{"formula": "LaSnAsP", "sg": "P4/nmm", "case": "no spin", "xc": "r2SCAN", "enthalpy of formation [eV/atom]": -0.86}
{"formula": "Y4MnS7", "sg": "Cm", "xc": "r2SCAN", "enthalpy of formation [eV/atom]": -2.16}
{"formula": "Mn6FeCuGe", "sg": "Pmn21", "xc": "r2SCAN", "enthalpy of formation [eV/atom]": -0.01}
{"formula": "Cs2NaAcI6", "sg": "P21/c", "xc": "r2SCAN+rVV10", "enthalpy of formation [eV/atom]": -1.74}